Computed values

[HSE06 + SOC] cubic ordered In₀.₁₂₅Ga₀.₈₇₅As (F4̄3m), holes: (S²σ/τ)_max at T = 300 K subject to abs(S) ≥ 100 μV/K = 5.7 ×10¹⁰ W/(m K² s), (S²σ/τ)_max at T = 600 K subject to abs(S) ≥ 100 μV/K = 25 ×10¹⁰ W/(m K² s)
[r2SCAN+rVV10 and r2SCAN] orthorhombic Hg₂MgTe₃ (Cmc2₁): piezoelectric stress coefficient e33 maximized over crystal orientation = 0.12 C/m², effective d33 along the optimum direction = 4.4 pC/N, largest piezoelectric shear constant d = 10.5 pC/N, absolute hydrostatic piezoelectric constant dh = 1.4 pC/N, longitudinal piezoelectric g constant maximised over direction = 35.1 mV m/N, highest electromechanical coupling constant K² (thickness mode) = 0.2 %
[r2SCAN meta-GGA] orthorhombic CuYPbS₃ (Pnma): ε_inf = 8.64, refractive index = 2.94, optical birefringence = 0.134, sub-bandgap reflectance = 0.242, αel = 22.4 Å³ per formula unit, highest polar LO phonon frequency = 306 cm^-1
[r2SCAN meta-GGA] triclinic AgH₃C₅O₃S (P1̄): average self-force constant of Ag = 61 N/m, average self-force constant of H = 232 N/m, average self-force constant of C = 749 N/m, average self-force constant of O = 356 N/m, average self-force constant of S = 1132 N/m
[r2SCAN meta-GGA] monoclinic SnMgF₄ (C2/c) (remark: has imaginary modes; without LO-TO splitting): maximum zone-center phonon frequency (no LO-TO splitting) = 456 cm^-1
[r2SCAN meta-GGA] rhombohedral In₄MnMgS₈ (R3m): root-mean-square displacement of Mg along one axis at 0 K = 0.058 angstrom, root-mean-square displacement of Mn along one axis at 0 K = 0.052 angstrom, root-mean-square displacement of In along one axis at 0 K = 0.041 angstrom, root-mean-square displacement of S along one axis at 0 K = 0.052 angstrom
[r2SCAN meta-GGA] trigonal GaPdLiF₆ (P3̄1c), T = 600 K: phonon frequency below which 50% of the heat is carried for a grain size of 100 nm = 63 cm^-1, phonon frequency below which 90% of the heat is carried for a grain size of 100 nm = 140 cm^-1
[r2SCAN+rVV10] tetragonal GaAgGeSe₄ (I4̄), T = 300 K: third-order anharmonic force in classically sampled thermal configurations as a percent of the harmonic force = 19, percent of heat-carrying phonon scattering due to four-phonon processes = 15, percentage of κ_lat carried by phonon coherences = 3
[r2SCAN meta-GGA] half-Heusler BiNiMg: plasma frequency = 5.7 eV, RMS Fermi speed = 0.72 ×10⁶ m/s, spin-summed density of states at the Fermi energy = 0.47 per eV per atom, λe-ph = 0.29, electron–phonon transport coupling constant λtr = 0.28, median phonon energy weighted by α_tr²F(ω)/ω = 17 meV
[r2SCAN + SOC] rock-salt RbBr, holes: S (600 K, doping 1e+18 cm⁻³) = 785 μV K⁻¹, S (600 K, doping 1e+19 cm⁻³) = 586 μV K⁻¹, S (600 K, doping 1e+20 cm⁻³) = 389 μV K⁻¹, S (600 K, doping 1e+21 cm⁻³) = 203 μV K⁻¹
[r2SCAN meta-GGA] monoclinic Ga₃Ba₃N₅ (C2/c): static dielectric constant κ = 24.1
[r2SCAN+rVV10] MnIn2Se3S (P1): constant-volume specific heat capacity at 298 K = 0.298 J/(g K)
[r2SCAN meta-GGA] monoclinic InMgF₅ (C2/c): Fröhlich coupling constant α for electrons = 4.36, electron polaron binding energy = 222 meV, electron-polaron mass m_pol = 1.7 m_0, effective longitudinal optical phonon frequency = 48 meV
[r2SCAN + SOC] triclinic Fe(C₄H₄N₈)(SCN)₂·2H₂O (P1̄), electrons (remark: The undoped crystal's own electrons and holes change the coefficient by 10 μV/K or more up to 10¹⁹ per cm³ at 600 K and up to 10²⁰ at 900 K, and the second set's often at heavier doping and lower temperature too. Those values hang on the gap, and on giving electrons and holes the same relaxation time. r2SCAN usually makes a gap too narrow. HSE06 gives these bands a gap of 1.83 eV; The electrons are so heavy that they may hop rather than move in bands, which the calculation assumes): peak relaxation-time-normalized power factor at 300 K = 5.9 ×10¹⁰ W/(m K² s), peak relaxation-time-normalized power factor at 600 K = 4.7 ×10¹⁰ W/(m K² s), peak relaxation-time-normalized power factor at 900 K = 3.4 ×10¹⁰ W/(m K² s)
[r2SCAN+U] monoclinic MnZnSi₂O₆ (C2/c): average self-force constant of Zn = 199 N/m, average self-force constant of Mn = 148 N/m, average self-force constant of Si = 726 N/m, average self-force constant of O = 325 N/m
[HSE06 + SOC] cubic SrO (Pm3̄m), electrons: S (300 K, doping 1e+18 cm⁻³) = -506 μV K⁻¹, S (300 K, doping 1e+19 cm⁻³) = -310 μV K⁻¹, S (300 K, doping 1e+20 cm⁻³) = -131 μV K⁻¹, S (300 K, doping 1e+21 cm⁻³) = -33 μV K⁻¹